Calculated properties

## monoclinic ZrO$_2$ [P2$_1$/c, No. 14], C substitutional on O, on the O site with 4 Zr neighbours at a mean 2.21 Å, net spin 0 μB at charge 0 and 1 μB at charge -1, in a metastable form at charge 0
HSE06 + one-dimensional multiphonon theory results
remark: one charge is never the lowest (negative U); a lower electronic state was found; the carrier changes its orbital on the way; one vibration describes it poorly; from an extrapolated curve; such values missed their lab check badly, and real capture can be far faster
electron trapping cross-section at 300 K, direct multiphonon mechanism, trap charge 0 before capture: 2.8e-17 cm²
electron trapping cross-section at 150 K, direct multiphonon mechanism, trap charge 0 before capture: 3.3e-18 cm²
electron trapping cross-section at 450 K, direct multiphonon mechanism, trap charge 0 before capture: 8.7e-17 cm²
electron capture coefficient C$_n$ at 300 K by direct multiphonon capture, initial charge state 0: 1.9e-10 cm³/s
local Arrhenius activation energy of the electron-capture cross-section σ$_n$ at about 300 K, trap charge 0 before capture: 0.08 eV

## alpha-quartz SiO2 [P3221], Zr on Si's site next to interstitial H, net spin 1 μB at charge 0 and 0 μB at charge -1, in a metastable form at charge 0
r²SCAN + one-dimensional multiphonon theory with HSE06 coupling results
remark: one charge is never the lowest (negative U); one vibration describes it poorly; other routes probably dominate; depends on where the coupling is taken; such values missed their lab check badly, and real capture can be far faster
hole capture cross section by direct multiphonon emission at 300 K for the defect in charge state -1: 3.6e-15 cm²

## beta-Si$_3$N$_4$, B–vacancy defect pair ($\mathrm{B_{Si}}$–$\mathrm{Vac_{N}}$), on the N site with 3 Si neighbours at a mean 1.73 Å, net spin 0 μB at charge +2 and 1 μB at charge +1
HISS + one-dimensional multiphonon theory with HSE06 coupling results
remark: one charge is never the lowest (negative U); such values missed their lab check badly, and real capture can be far faster
hole capture cross section by direct multiphonon emission at 300 K for the defect in charge state +1: 2.2e-20 cm²

## diamond cubic Si, C–C defect pair ($\mathrm{C_{Si}}$–$\mathrm{C_{Si}}$), net spin 0 μB at charge 0 and 1 μB at charge -1
HSE06 + one-dimensional multiphonon theory results
remark: the spin is unsure; may be a broken-symmetry spin state; the pair isn't bound at some charges; from an extrapolated curve; other routes probably dominate; such values missed their lab check badly, and real capture can be far faster
hole capture cross section by direct multiphonon emission at 300 K for the defect in charge state -1: 1.8e-18 cm²
hole capture cross section by direct multiphonon emission at 150 K for the defect in charge state -1: 3.1e-19 cm²
hole capture cross section by direct multiphonon emission at 450 K for the defect in charge state -1: 9.1e-18 cm²
direct multiphonon hole capture coefficient at 300 K for the defect in charge state -1: 2.7e-11 cm³/s
thermal activation energy of σ$_p$ near 300 K, hole capture by the defect in charge state -1: 0.09 eV

## tetragonal SrTiO$_3$, Ru substitutional on Ti, net spin 3 μB at charge +1 and 2 μB at charge 0
r²SCAN + one-dimensional multiphonon theory with HSE06 coupling results
remark: depends on the cell's size; may include a distortion of the host itself; depends on where the coupling is taken; such values missed their lab check badly, and real capture can be far faster
hole capture cross section by direct multiphonon emission at 300 K for the defect in charge state 0: 3.8e-18 cm²

## orthorhombic HfO$_2$ [Pca2$_1$, No. 29], Sc substitutional on Hf, net spin 1 μB at charge 0 and 0 μB at charge -1
DD-r²SCAN + one-dimensional multiphonon theory with HSE06 coupling results
remark: the same atoms are lower as another defect; from an extrapolated curve; near or past the s-wave limit, so it only shows fast capture; such values missed their lab check badly, and real capture can be far faster
hole capture cross section by direct multiphonon emission at 300 K for the defect in charge state -1: 4.5e-13 cm²

## theta-Al$_2$O$_3$, O vacancy defect, on the O site with 3 Al neighbours at a mean 1.83 Å, net spin 0 μB at charge +2 and 1 μB at charge +1
HISS + one-dimensional multiphonon theory with HSE06 coupling results
remark: one charge is never the lowest (negative U); one vibration describes it poorly; depends on where the coupling is taken; such values missed their lab check badly, and real capture can be far faster
electron trapping cross-section at 300 K, direct multiphonon mechanism, trap charge +2 before capture: 2.9e-15 cm²

## ZrSiO4 [I41/amd], N on O's site, net spin 2 μB at charge +3 and 1 μB at charge +2, in a metastable form at charge +2
r²SCAN + one-dimensional multiphonon theory with HSE06 coupling results
remark: one charge is never the lowest (negative U); the same atoms are lower as another defect; the repulsion is overstated; such values missed their lab check badly, and real capture can be far faster
hole capture cross section by direct multiphonon emission at 300 K for the defect in charge state +2: 7.6e-22 cm²

## zinc blende AlAs [F-43m, No. 216], As vacancy defect, net spin 0 μB at charge +1 and 1 μB at charge 0
HISS + one-dimensional multiphonon theory with HSE06 coupling results
remark: one charge is never the lowest (negative U); the carrier changes its orbital on the way; from an extrapolated curve; other routes probably dominate; such values missed their lab check badly, and real capture can be far faster
electron trapping cross-section at 300 K, direct multiphonon mechanism, trap charge +1 before capture: 1.5e-17 cm²

## monoclinic Ga$_2$O$_3$, Al–vacancy defect pair ($\mathrm{Al_{Ga}}$–$\mathrm{Vac_{O}}$), on the Ga site with 6 O neighbours at a mean 2.00 Å and the O site with 3 Ga neighbours at a mean 1.87 Å, net spin 1 μB at charge +1 and 0 μB at charge 0, in a metastable form at charge +1
HISS + one-dimensional multiphonon theory with HSE06 coupling results
remark: one charge is never the lowest (negative U); the pair isn't bound at some charges; from an extrapolated curve; such values missed their lab check badly, and real capture can be far faster
electron trapping cross-section at 300 K, direct multiphonon mechanism, trap charge +1 before capture: 5.5e-15 cm²

## ordered Hf$_{0.5}$Zr$_{0.5}$O$_2$ [Pc, No. 7], N substitutional on O, on the O site with 1 Hf + 2 Zr neighbours at a mean 2.11 Å, net spin 0 μB at charge +3 and 1 μB at charge +2, in a metastable form at charge +2
r²SCAN + one-dimensional multiphonon theory with HSE06 coupling results
remark: it has rearranged away from the named sites; the carrier changes its orbital on the way; one vibration describes it poorly; from an extrapolated curve; near or past the s-wave limit, so it only shows fast capture; such values missed their lab check badly, and real capture can be far faster
electron trapping cross-section at 300 K, direct multiphonon mechanism, trap charge +3 before capture: 1.4e-12 cm²

## hexagonal La2O3 [P-3m1], Ni on La's site, net spin 2 μB at charge -1 and 1 μB at charge -2, in a metastable form at charge -2
DD-r²SCAN + one-dimensional multiphonon theory with HSE06 coupling results
remark: it has rearranged away from the named sites; one vibration describes it poorly; such values missed their lab check badly, and real capture can be far faster
electron trapping cross-section at 300 K, direct multiphonon mechanism, trap charge -1 before capture: 4.6e-15 cm²